First-principles data

trigonal Mn2SrBaO6 (P31m) | r²SCAN | net magnetic moment 0.0 μB/atom
NiTiN2 (I-42d) | r²SCAN | net magnetic moment 0.5 μB/atom
orthorhombic MoLaO4 (Cmc2_1) | r²SCAN | net magnetic moment 0.0 μB/atom
monoclinic PbZrO3 (lead zirconium oxide) (P2_1/c) | r²SCAN | net magnetic moment 0.0 μB/atom
monoclinic NiY4S3 (P2/c) | r²SCAN | net magnetic moment 0.0 μB/atom
orthorhombic SnFe4Sb3 (Amm2) | r²SCAN (remark: the magnetic order is undecided) | net magnetic moment 1.4 μB/atom
ZrNi4Cd (F-43m) | BEEF-vdW | net magnetic moment 0.0 μB/atom
monoclinic LaBaHOF2 (P2_1/m) | r2SCAN+rVV10 | net magnetic moment 0.0 μB/atom
hexagonal TaTi3O3N (P-62m) | r²SCAN | net magnetic moment 0.0 μB/atom
cubic Mg3Sr3Te2O12 (Ia-3d) | r2SCAN+rVV10 | net magnetic moment 0.0 μB/atom
tetragonal Bi4Mo14Cs (P4/mmm) | r²SCAN | net magnetic moment 0.0 μB/atom
trigonal Ti9GeS16 (P-3m1) | r²SCAN | net magnetic moment 0.0 μB/atom
cubic Ir3Y (Pm-3m) | r²SCAN | net magnetic moment 0.0 μB/atom
CoTiSbO6 (Cmm2) | r2SCAN+U | net magnetic moment 0.0 μB/atom
tetragonal WNaO3 (P4/mbm) | r²SCAN | net magnetic moment 0.0 μB/atom
orthorhombic IrNiSi2 (Pmn2_1) | r²SCAN | net magnetic moment 0.0 μB/atom